Pyridine adsorbed on amorphous SiO2 with 4.1×10¹⁴ OH/cm² (in-plane cell area 1.45 nm²) was studied in transition-state theory on HSE06-D3(BJ)//r²SCAN+rVV10 (remark: not checked against measurements; one patch of a glass that a learned potential made; the slab has a lower form), where its Arrhenius activation energy of molecular desorption (250 °C) equals 1.19 eV, its log10 of the rate constant of molecular desorption in s⁻¹ (150 °C) equals 2.5, its log10 of the rate constant of molecular desorption in s⁻¹ (250 °C) equals 5.3, its log10 of the rate constant of molecular desorption in s⁻¹ (350 °C) equals 7.1 and its log10 of the rate constant of molecular desorption in s⁻¹ (450 °C) equals 8.4.
Butanal adsorbed on β-Si3N4(0001) with 6.0 OH and 6.0 NH per nm² (1.50 nm² cell) was studied in transition-state theory on rev-vdW-DF2//r²SCAN+rVV10 (remark: not checked against measurements; the slab has a lower form), where its Arrhenius activation energy of molecular desorption (250 °C) equals 0.57 eV, its log10 of the rate constant of molecular desorption in s⁻¹ (150 °C) equals 9.9, its log10 of the rate constant of molecular desorption in s⁻¹ (250 °C) equals 11.2, its log10 of the rate constant of molecular desorption in s⁻¹ (350 °C) equals 12.1 and its log10 of the rate constant of molecular desorption in s⁻¹ (450 °C) equals 12.7.
Within transition-state theory on HSE06-D3(BJ)//r²SCAN+rVV10, (cyclopentadienyl)tris(dimethylamido)hafnium adsorbed on a full inhibitor layer of hexanethiol (bound by HexSH + OH* → C6H13S* + H2O; 4.2 per nm²), less one molecule per cell, on amorphous HfO2 with 6.7×10¹⁴ OH/cm² (in-plane cell area 1.19 nm²) (remark: not checked against measurements; one patch of a glass that a learned potential made; the reference layer relaxed to a lower form; with estimated vibrations) is found to have a Arrhenius activation energy of molecular desorption (250 °C) of 0.82 eV, a log10 of the rate constant of molecular desorption in s⁻¹ (150 °C) of 9.3, a log10 of the rate constant of molecular desorption in s⁻¹ (250 °C) of 11.2 and a log10 of the rate constant of molecular desorption in s⁻¹ (350 °C) of 12.4.
Within transition-state theory on ωB97M-V//r²SCAN+rVV10, Hf(NO3)4 adsorbed on amorphous WO3 with 4.1 OH per nm² (a model of tungsten's native oxide) (1.46 nm² cell) (remark: not checked against measurements; one patch of a glass that a learned potential made) is found to have a Arrhenius activation energy of molecular desorption (250 °C) of 1.36 eV, a log10 of the rate constant of molecular desorption in s⁻¹ (150 °C) of 3.4, a log10 of the rate constant of molecular desorption in s⁻¹ (250 °C) of 6.5, a log10 of the rate constant of molecular desorption in s⁻¹ (350 °C) of 8.6 and a log10 of the rate constant of molecular desorption in s⁻¹ (450 °C) of 10.1.
RuO4 adsorbed on a full inhibitor layer of 3-hexyne (bound by hexyne → C6H9* + ½ H2; 2.8 per nm²) on clean (100)-oriented TiN surface (in-plane cell area 1.78 nm²) was studied in transition-state theory on optB88-vdW//r²SCAN+rVV10 (remark: not checked against measurements; its electronic state is in doubt; with estimated vibrations), where its Arrhenius activation energy of molecular desorption (250 °C) equals 4.07 eV, its log10 of the rate constant of molecular desorption in s⁻¹ (150 °C) equals -30.8, its log10 of the rate constant of molecular desorption in s⁻¹ (250 °C) equals -21.5 and its log10 of the rate constant of molecular desorption in s⁻¹ (350 °C) equals -15.2.
Within transition-state theory on r²SCAN+rVV10, bis(cyclopentadienyl)ruthenium adsorbed on a full inhibitor layer of pyridine (bound by pyridine → pyridine*; 2.5 per nm²), less one molecule per cell, on clean ruthenium (0001) surface (in-plane cell area 1.57 nm²) (remark: not checked against measurements; with estimated vibrations) is found to have a Arrhenius activation energy of molecular desorption (250 °C) of 0.90 eV, a log10 of the prefactor of molecular desorption in s⁻¹ (250 °C) of 17.3, a log10 of the rate constant of molecular desorption in s⁻¹ (150 °C) of 6.5, a log10 of the rate constant of molecular desorption in s⁻¹ (250 °C) of 8.6 and a log10 of the rate constant of molecular desorption in s⁻¹ (350 °C) of 10.0.
Within transition-state theory on rev-vdW-DF2//r²SCAN+rVV10, butanethiol adsorbed on clean tantalum (110) surface (in-plane cell area 1.23 nm²) (remark: this method missed its lab check on desorption) is found to have a Arrhenius activation energy of molecular desorption (250 °C) of 1.69 eV, a log10 of the rate constant of molecular desorption in s⁻¹ (150 °C) of -2.2, a log10 of the rate constant of molecular desorption in s⁻¹ (250 °C) of 1.7, a log10 of the rate constant of molecular desorption in s⁻¹ (350 °C) of 4.3 and a log10 of the rate constant of molecular desorption in s⁻¹ (450 °C) of 6.2.
P-toluidine adsorbed on clean tungsten (110) surface (in-plane cell area 1.13 nm²) was studied in transition-state theory on optB88-vdW//r²SCAN+rVV10 (remark: not checked against measurements), where its Arrhenius activation energy of molecular desorption (250 °C) equals 3.02 eV, its log10 of the rate constant of molecular desorption in s⁻¹ (150 °C) equals -15.6, its log10 of the rate constant of molecular desorption in s⁻¹ (250 °C) equals -8.7, its log10 of the rate constant of molecular desorption in s⁻¹ (350 °C) equals -4.1 and its log10 of the rate constant of molecular desorption in s⁻¹ (450 °C) equals -0.7.
Within transition-state theory on rev-vdW-DF2//r²SCAN+rVV10, MoO2Cl2 adsorbed on a full inhibitor layer of 1,2,4-triazole (bound by triazole → C2H3N3*; 2.6 per nm²) on clean molybdenum (110) surface (in-plane cell area 1.54 nm²) (remark: not checked against measurements; with estimated vibrations) is found to have a Arrhenius activation energy of molecular desorption (400 °C) of 2.35 eV, a log10 of the rate constant of molecular desorption in s⁻¹ (250 °C) of -4.5, a log10 of the rate constant of molecular desorption in s⁻¹ (400 °C) of 0.6 and a log10 of the rate constant of molecular desorption in s⁻¹ (550 °C) of 3.8.
Tricarbonyl(trimethylenemethane)ruthenium adsorbed on a full inhibitor layer of (dimethylamino)trimethylsilane (bound by SiMe3(NMe2) + H* → SiC3H9* + C2H7N; 2.7 per nm²) on amorphous Al2O3 with 7.2×10¹⁴ OH/cm² (in-plane cell area 1.11 nm²) was studied in transition-state theory on optB88-vdW//r²SCAN+rVV10 (remark: not checked against measurements; one patch of a glass that a learned potential made; the slab has a lower form; with estimated vibrations), where its Arrhenius activation energy of molecular desorption (250 °C) equals 0.75 eV, its log10 of the rate constant of molecular desorption in s⁻¹ (150 °C) equals 8.6, its log10 of the rate constant of molecular desorption in s⁻¹ (250 °C) equals 10.3 and its log10 of the rate constant of molecular desorption in s⁻¹ (350 °C) equals 11.5.
Within transition-state theory on optB88-vdW//r²SCAN+rVV10, Mo(CO)6 adsorbed on clean platinum (111) surface (in-plane cell area 1.07 nm²) (remark: not checked against measurements; a lower, reacted state exists; its electronic state is in doubt) is found to have a Arrhenius activation energy of molecular desorption (250 °C) of 2.07 eV, a log10 of the rate constant of molecular desorption in s⁻¹ (150 °C) of -6.0, a log10 of the rate constant of molecular desorption in s⁻¹ (250 °C) of -1.3, a log10 of the rate constant of molecular desorption in s⁻¹ (350 °C) of 1.9 and a log10 of the rate constant of molecular desorption in s⁻¹ (450 °C) of 4.2.
Bis(ethylcyclopentadienyl)ruthenium adsorbed on a full inhibitor layer of butylphosphonic acid (bound by BuPO3H2 + OH* → PC4H10O3* + H2O; 3.4 per nm²) on amorphous TiO2 with 4.1 OH per nm² (1.46 nm² cell) was studied in transition-state theory on HSE06-D3(BJ)//r²SCAN+rVV10 (remark: not checked against measurements; one patch of a glass that a learned potential made; with estimated vibrations), where its Arrhenius activation energy of molecular desorption (250 °C) equals 0.80 eV, its log10 of the rate constant of molecular desorption in s⁻¹ (150 °C) equals 8.7, its log10 of the rate constant of molecular desorption in s⁻¹ (250 °C) equals 10.6 and its log10 of the rate constant of molecular desorption in s⁻¹ (350 °C) equals 11.8.
RuO4 adsorbed on a full inhibitor layer of 1,2,4-triazole (bound by triazole → C2H2N3* + ½ H2; 5.4 per nm²) on clean copper (111) surface (in-plane cell area 1.48 nm²) was studied in transition-state theory on rev-vdW-DF2//r²SCAN+rVV10 (remark: not checked against measurements; it binds more strongly between the inhibitors; with estimated vibrations), where its Arrhenius activation energy of molecular desorption (250 °C) equals 0.30 eV, its log10 of the rate constant of molecular desorption in s⁻¹ (150 °C) equals 11.8, its log10 of the rate constant of molecular desorption in s⁻¹ (250 °C) equals 12.5 and its log10 of the rate constant of molecular desorption in s⁻¹ (350 °C) equals 13.0.
Within transition-state theory on rev-vdW-DF2//r²SCAN+rVV10, tricarbonyl(trimethylenemethane)ruthenium adsorbed on a full inhibitor layer of acetylacetone (enol) (bound by Hacac + OH* → C5H7O2* + H2O; 3.1 per nm²), less one molecule per cell, on amorphous Ta2O5 with 4.7×10¹⁴ OH/cm² (in-plane cell area 1.27 nm²) (remark: not checked against measurements; one patch of a glass that a learned potential made; the slab has a lower form; with estimated vibrations) is found to have a Arrhenius activation energy of molecular desorption (250 °C) of 0.66 eV, a log10 of the rate constant of molecular desorption in s⁻¹ (150 °C) of 9.6, a log10 of the rate constant of molecular desorption in s⁻¹ (250 °C) of 11.2 and a log10 of the rate constant of molecular desorption in s⁻¹ (350 °C) of 12.2.
Within transition-state theory on rev-vdW-DF2//r²SCAN+rVV10, MoO2Cl2 adsorbed on a full inhibitor layer of butanethiol (bound by BuSH + OH* → C4H9S* + H2O; 3.0 per nm²), less one molecule per cell, on monoclinic ZrO2(-111), hydroxylated (4.5 bridging OH per nm²) (in-plane cell area 1.33 nm²) (remark: not checked against measurements; with estimated vibrations) is found to have a Arrhenius activation energy of molecular desorption (400 °C) of 1.92 eV, a log10 of the rate constant of molecular desorption in s⁻¹ (250 °C) of 0.1, a log10 of the rate constant of molecular desorption in s⁻¹ (400 °C) of 4.3 and a log10 of the rate constant of molecular desorption in s⁻¹ (550 °C) of 6.9.